When CH2CC* → CH2* + C2* on Al-terminated Ni2Al3(10-11) is calculated with rev-vdW-DF2 (remark: not checked against measurements), the ΔrE for separately adsorbed species is 0.25 eV.
When SiF2CH3(ads) → SiFCH3(ads) + F(ads) on C54-TiSi2(131) (Si/Ti termination, a < b < c) is calculated with harmonic transition-state theory on rev-vdW-DF2 (remark: this method missed its lab check on barriers; a reactant or product has no intact minimum; further bonds break past the saddle), the log10 kf(200 °C) in s⁻¹ is 12.5, the log10 kf(300 °C) in s⁻¹ is 12.5 and the log10 kf(400 °C) in s⁻¹ is 12.5.
When Pca2₁ Hf0.25Zr0.75O2 with 6.25% Ca on cation sites, compensated by vacancies on 3.12% of O sites (σ = 0, Zr23Hf7Ca2O62 SQS (one configuration), homogeneous P reversal through Pbcm, O anions traversing the metal planes) is calculated with DFT (PBEsol) (remark: not checked against measurements), the ferroelectric switching barrier is 134.9 meV per formula unit, the ΔE(reversed − initial), same dopant site occupancy is 0.1 meV per formula unit and the spontaneous polarisation along c, taken as half the switched charge is 63.7 μC cm⁻².
When a Pca2_1 Hf0.5Zr0.5O2 (111) slab in vacuum (2 cation layers) ([001] polar axis, Hf and Zr on alternating atomic planes, adsorption of 4 H2O per face plus transfer of 1 H⁺ from the positive to the negative face in each 45 Å² cell) is calculated with r²SCAN+rVV10 (remark: not checked against measurements; some molecules are loosely bound and turn easily; sensitive to the arrangement of H), the vacuum level of the positively polarized surface relative to the negatively polarized surface is 0.77 eV.
We ran r2SCAN meta-GGA on an O atom (bonded to 1 In and 2 Ga; 2.20 Å from the defect) at interstitial H (charge -1; as a hydroxyl; nearest metals Ga at 2.3 Å, Ga at 2.6 Å, Zn at 2.6 Å, Ga at 2.7 Å and In at 2.9 Å) in amorphous In-Ga-Zn oxide (In:Ga:Zn = 3:2:1) (remark: such values missed their lab check; a learned potential made the glass; it may ionize in a larger cell; metals trap two of the electrons, and in HSE06 such forms are almost never as stable as charge +1) and found that its ¹⁷O quadrupole coupling constant (C_Q) is 3.50 MHz and its electric field gradient asymmetry parameter is 0.86.
When the TS1 structure on the aqueous-phase pathway for Mo–O scission of MoO2(OH)-OMoO2OH (a molecular model of MoO3) by the HF2⁻ anion (1 further explicit water, etchant at 1 mol/L, a path on which the metal first binds the new group; at this point: Mo-F forms and H transfer) is calculated with B3LYP-D4/C-PCM, the r(Mo–O_leaving) is 1.886 angstrom, the imaginary-mode frequency νi (magnitude) is 50 cm^-1, the Mo···F distance for the bond being formed is 2.403 angstrom and the ∠(incoming group···central atom–leaving group) is 78 degrees.
When WOCl4 + In(CH3)3 → WO(CH3)Cl3 + In(CH3)2Cl (gas-phase ligand exchange) is calculated with PW6B95-D3(BJ)//ωB97X-D3(BJ) (remark: not checked against measurements), the ΔH_rxn at 298 K is -60.1 kJ/mol.
We ran DD-r²SCAN on a bismuth-on-yttrium substitution (Bi_Y) in cubic yttrium sesquioxide in Ia-3, No. 206 (at the Y site with 6 O neighbors (average distance 2.28 Å), spin moment 0 μB in the +2 charge state and 1 μB in the +1 charge state) (remark: one charge is never the lowest (negative U)) and found that its (2+/1+) defect level above the top of the valence band is 2.68 eV and its (2+/1+) defect level below the bottom of the conduction band is 4.13 eV.
We ran r²SCAN on r²SCAN+rVV10 geometries on a Hf atom (in C6H17HfN3; bonded to 3 N, and to 2 N of the surface) of reacted Hf(NMe2)4 (split into C6H17HfN3 (on N and Si), H (on N) and C2H6N (on Si)) on bare (10-10) face of beta-Si3N4 (coverage = 0.76/nm2) (remark: other products may be lower) and found that its net Bader charge of the hafnium atom in the ground state is 2.32 e.
When gold diffusing by the vacancy mechanism in vanadium(III) nitride (VN) in P-6m2, No. 187 (substitutional on the N site, paired with V_N) is calculated with PBEsol on r²SCAN geometries (remark: not checked against measurements; an upper bound; activation energies built on it missed their lab check), the activation energy for migration within the (001) plane is 3.67 eV, the upper bound on the migration barrier for three-dimensional diffusion is 3.73 eV and the E_saddle,max (solute hops) − E_min (solute–vacancy pair) is 1.65 eV.
We ran HSE06 hybrid DFT on a cobalt-on-hafnium substitution (Co_Hf) in zircon-type hafnium(IV) silicate (charge -2, spin 3/2, about Cs symmetry, nucleus: Co with 6 O at 2.05 to 2.33 Å, part of the defect and with the most spin) and found that its net unpaired spin inside the atomic Voronoi polyhedron is 2.809 electrons, its atomic s spin population ρs (PAW sphere) is 0.009 electrons, its l = 1 component of the spin population in the atom's PAW sphere is 0.010 electrons and its d contribution to the site's PAW-sphere spin magnetisation is 2.776 electrons.
We ran HSE06 on r²SCAN geometries on a Zn atom (bonded to 4 O; 3.16 Å from the defect) at an O vacancy (charge 0; the missing O was bonded to 5 Zn; nearest metals Zn at 1.9 Å, Zn at 2.0 Å, Zn at 2.1 Å, Zn at 2.4 Å and Zn at 2.6 Å) in amorphous Ga-Zn mixed oxide with a molar Ga-to-Zn ratio of 1:5 (remark: such values missed their lab check; a learned potential made the glass) and found that its zinc-67 quadrupolar coupling C_Q is 35.0 MHz.
When an O atom (neighbours Ga at 1.83 Å (which has 4 O), In at 2.08 Å (5 O), In at 2.20 Å (6 O)) in amorphous In-Ga oxide (In:Ga = 1:2) (defect-free, quenched sample 3) is calculated with r2SCAN meta-GGA (remark: not checked against measurements; a learned potential made the glass), the initial-state contribution to the O 1s binding energy shift from the average over O atoms in the defect-free film is -0.54 eV.
When a Ta atom (bonded to 5 N at 1.90 to 2.42 Å; 1.9 Å from the defect's centre; in the electrode's outer plane) at an O vacancy (2.0 Å into the amorphous HfO2 from the electrode's outer plane) in a stack of amorphous HfO2 between TaN(001) electrodes with 4.8 more O per nm² is calculated with LAK ΔSCF on r²SCAN geometries (remark: atoms' shifts narrowly missed their lab check; one small model of the interface; the stack has a lower, rebuilt form; includes a wider rearrangement of the stack; atoms move off their sites), the EB(Ta 4f, with defect) − EB(Ta 4f, same atom without defect) is 0.20 eV.
When a C atom (bonded to H and 2 C; one of 5 alike) of intact adsorbed aniline on bare Si0.5Ge0.5(100), with buckled dimers (p(2×2)) (coverage 0.82 per nm²) is calculated with PBEsol ΔSCF on r²SCAN+rVV10 geometries (remark: not checked against measurements; one random arrangement of the alloy; less sure, as electrons probably drifted into a level that the hole pulls down), the core-level C 1s binding-energy shift relative to C bonded to H and 2 C in gaseous aniline, a mean over 5 such atoms is 0.09 eV.
When SiH3SiH2SiH2 on Si-terminated tetragonal WSi2(112) with 18.5 preadsorbed W atoms per nm² (simulation cell of 1.24 nm² in the surface plane) is calculated with optB88-vdW//rev-vdW-DF2 (remark: the same calculation in rev-vdW-DF2 missed its lab check on clean surfaces; an adsorbate has partly split; an adsorbed state may be short-lived; the layer is metastable), the formation energy w.r.t. SiH4(g) + H2(g) is -5.51 eV and the shift in adsorption energy vs. the clean surface (positive if weaker) is -4.42 eV.
When an In atom (neighbours O at 2.12, 2.13, 2.13 and 2.15 Å; H at 1.95 Å; nearest metal In at 3.33 Å; 1.95 Å from the defect) at an O vacancy holding one H (charge +1; as H on metal; the missing O was bonded to 4 In; nearest metals In at 2.1 Å, In at 2.1 Å, In at 2.5 Å, In at 2.9 Å and Zn at 3.7 Å) in non-crystalline In–Ga–Zn oxide with [In]:[Ga]:[Zn] = 10:1:1 is calculated with r²SCAN ΔSCF (remark: not checked against measurements; a learned potential made the glass; without the cell's charged background, about 0.2 eV higher per unit of positive charge), the In 3d chemical shift in binding energy, referenced to the average of all In sites in the defect-free film is 0.44 eV.
We ran rev-vdW-DF2 on atomic H adsorbed on Al-terminated γ-TiAl(110) precovered with 10.2 CH3 per nm² (simulation cell of 1.37 nm² in the surface plane) (remark: the surface itself rearranges; the layer rearranges into a lower form than its reference; may include a further rebuilding of the surface) and found that its shortest interfacial H–Ti bond, adsorbate H to surface Ti is 1.87 angstrom and its shortest interfacial H–Al bond, adsorbate H to surface Al is 1.93 angstrom.
We ran HSE06 hybrid DFT on near-interface O vacancy in GeO2/Ge(001) (at a depth of 4.1 Å in amorphous GeO2 from interface 1, 2-fold coordinated by Ge) (remark: one site in one model; shallow levels aren't counted) and found that its single stable charge state over the full range of EF in the Ge gap is 0.00 e.
We ran DFT (PBEsol) on the band of the Mo-O stretch of O bonded to Mo (one mode per cell) at the reacting site after the step MoO2Cl* → MoO2* + Cl* (earlier: MoO2Cl2 dissociates at its bond to Cl) on adsorbate-free Ru(0001) (lateral cell size 1.0 nm²) (remark: not checked against measurements; the product may have lower forms) and found that its IIR per cell (E ⊥ surface) is 74 km/mol.
When the gas-phase dissociation MnCp(CO)2(OH2) → Mn(CO)2(OH2) + Cp is calculated with r²SCAN-D4//ωB97X-D3(BJ) (remark: not checked against measurements; the double hybrid and the other functionals disagree), the dissociation energy at 0 K is 4.06 eV.
We ran PBEsol ΔSCF on r²SCAN+rVV10 geometries on a C atom (in C8H24N4Ta; bonded to 3 H and N; one of 8 alike) of the adsorbed product of the step Ge-H* + Ta(NMe2)5 → Ge-Ta(NMe2)4* + HNMe2 on (2×1)-reconstructed Ge(100) surface with each dimer atom capped by one H (coverage = 0.78/nm2) (remark: its lab check passed, but had no case like this; the product may have lower forms) and found that its EB(C 1s) (adsorbate-free surface E_vac = 0, calibrated to one experimental line) is 290.83 eV.
When an O vacancy (charge +2; 2.5 Å into the amorphous HfO2 from the interface at the Ga face (0001) of GaN; nearest its centre are O at 2.1 Å, O at 2.1 Å and O at 2.3 Å) in a stack of HfO2/GaN(0001) is calculated with PBEsol on HSE06 geometries (remark: atoms' shifts narrowly missed their lab check; one small model of the interface), the defect-induced initial-state O 1s binding-energy shift for one atom 2.1 Å from the defect center (lower-valued of 2 site types at that distance) is 0.48 eV, the initial-state O 1s BE shift due to the defect for the atom with the higher of 2 distinct values 2.1 Å from its center is 0.73 eV, the O 1s ΔBE due to the defect (initial state, single atom, r = 2.3 Å from the defect centre) is 0.73 eV, the Hf 4f ΔBE due to the defect (initial state, single atom, r = 2.3 Å from the defect centre) is 0.80 eV, the defect-induced Hf 4f XPS binding energy shift in the initial-state approximation, averaged over 2 atoms located 2.5 Å from the center of the defect is 0.27 eV and the O 1s ΔBE due to the defect (initial state, single atom, r = 2.5 Å from the defect centre) is 0.53 eV.
We ran PW6B95-D3(BJ)//ωB97X-D3(BJ) on the gas-phase protolysis WO(NH2)2Cl2 + NH3 → WO(NH2)3Cl + HCl (remark: the same calculation in ωB97M-V missed its lab check on activation energies) and found that its activation enthalpy at 298 K relative to the separated reactants on the singlet surface is 37.5 kJ/mol.
When an O atom (bonded to 2 In and 1 Ga at 1.86 to 2.23 Å) in amorphous In-Ga oxide (In:Ga = 2:1) (defect-free, quenched sample 6) is calculated with r²SCAN with semicore states (remark: such values missed their lab check; a learned potential made the glass), the ¹⁷O quadrupole coupling constant (C_Q) is 5.54 MHz.
We ran PBEsol ΔSCF on r²SCAN+rVV10 geometries on a surface In atom (bonded to 2 As, and to F and Cl of the adsorbate; 0.7 Å below the adsorbate-free surface's top heavy atom) beside reacted ClF3 (split into Cl (on As and In), F (on Ga), F (on In) and F (on Ga and In)) on clean In0.5Ga0.5As(110) (coverage = 0.69/nm2) (remark: its lab check passed, but had no case like this; the alloy is an ordered stand-in; its calibration, in a metal, may not carry over; other products may be lower) and found that its EB(In 3d5/2) (adsorbate-free surface E_vac = 0, calibrated to one experimental line) is 449.42 eV.
We ran DFT (PBEsol) on a random distribution of Ru on the Al sublattice of scandium trialuminide (Al3Sc) in Pm-3m, No. 221 (concentration 8% on the aluminum sublattice, 5.8 per 100 sites overall) and found that its closest Ru···Ru contact is 2.95 angstrom, its shortest Ru–Sc distance is 2.77 angstrom, its shortest Ru–Al distance is 2.59 angstrom, its closest Sc···Sc contact is 3.90 angstrom, its shortest Sc–Al distance is 2.75 angstrom and its closest Al···Al contact is 2.65 angstrom.
We ran PW6B95-D3(BJ) on a saddle from the learned potential OrbMol-v2 on gas-phase silyl group transfer between CrO2Cl2 and SiH2Cl2 producing CrO2(SiHCl2)Cl and HCl (remark: not checked against measurements; DFT didn't confirm this saddle) and found that its relative electronic energy ΔE of the singlet TS (separated reactants as zero) is 132.1 kJ/mol.
When the reactant complex of the gas-phase reaction MoH2Cp2 + SiH(OSiH3)3 → MoH(Si(OSiH3)3)Cp2 + H2 (singlet; second reactant: a molecular model of a hydride; surface modeled: silica) is calculated with ωB97X-D3(BJ), the entropy minus the summed entropies of the isolated reactants, all at 1 bar and 298 K is -170.5 J/(mol K) and the net charge of the first reactant fragment from Hirshfeld population analysis is 0.08 e.
We ran DFT (PBEsol) on Al on a Si site at the Si-terminated NiSi2(111)/O-terminated α-quartz SiO2(0001) coincidence interface (solute coverage 1 atom per 0.88 nm², 7:4 coincidence cell, 19.1° rotation, SiO2 strained 2.4% and 2.4%) (remark: not checked against measurements; an idealized interface, with no sites tried inside the SiO2; the partner has distorted) and found that its E_seg,min (from a substitutional site in bulk NiSi2, negative if bound) is -0.21 eV.
We ran r²SCAN+rVV10 on rescaled r²SCAN geometries on interstitial Br in IrAl in Pm-3m (most stable site, Br taken from Br2 gas) (remark: not checked against measurements; the real crystal is probably full of vacancies, unlike this ideal one; the small cell strains the interstitial, raising its energy) and found that its heat of solution without zero-point correction is 11.01 eV and its E_sol incl. r2SCAN ZPE is 11.06 eV.
When MeOH adsorbed on bare anatase TiO2(001) (coverage 0.78 per nm², reacted: split into CH3O (on Ti) and H (on O), 1 O-H bond opened) is calculated with rev-vdW-DF2//r²SCAN+rVV10 (remark: the real surface's reconstruction is left out; the surface is metastable, as it has a lower form; other products may be lower), the E_ads for reactive adsorption from the gas phase (negative if exothermic) is -2.11 eV.